tetragonal SrTiO3, substitutional Rh on the Ti site, Q = +1, S = 1, ~C1 by PBEsol on HSE06 geometries (remark: some of the distortion may be the host's own) => integrated spin density summed over all O sites 1.01 electrons, integrated spin density summed over all Rh sites 0.96 electrons, integrated spin density summed over all Sr sites 0.02 electrons, integrated spin density summed over all Ti sites 0.00 electrons